Calculated properties

[HSE06 hybrid DFT] baddeleyite (ZrO2), Os on the Zr site, charge +1, spin 3/2, about C1 symmetry, nucleus: Zr with 7 O at 2.04 to 2.35 Å, 3.38 Å from the atom with the most spin (remark: hardly checked against measurements for such a metal; the isotropic part lacks core polarization): b(⁹¹Zr) (axial hf coupling, A∥ = a + 2b) = -0.66 MHz